Simulation summary

r²SCAN with spin–orbit coupling predicts that NiCu$_{3}$ (No. 65) has an orbital moment per Ni atom (M ∥ c) of 0.043 μ_B and an orbital magnetic moment of nickel with spins along the b axis of 0.035 μ_B.